First-principles data

| formula | space group | system | theory | result |
|---|---|---|---|---|
| AlCo₂Nb | No. 123 | - | SevenNet-0 (machine-learned potential) | elastic stiffness constant C44 46.89 GPa; Voigt-Reuss-Hill Poisson ratio ν_VRH 0.405; aggregate compressional wave velocity V_P 6.140 km s⁻¹; shear sound speed (polycrystalline) 2.458 km s⁻¹; Debye temperature Θ_D from the average sound velocity 351.5 K |
| infinite-layer FeCaO₂ | No. 123 | - | GGA-PBEsol | net spin moment 0.69 μB/atom |
| rhombohedral TiBaO₃ | - | -1.5% uniaxial strain along [0001], other dimensions held | GGA-PBE | E_strain 2.201 meV/atom; uniaxial stress (+ tensile, − compressive) -3.208 GPa |
| NiAgCu2In2 | P-6m2 | at 1.5 GPa | GGA-PBE | electronic density of states near the Fermi level (within about 0.2 eV) 0.323 states/eV per atom |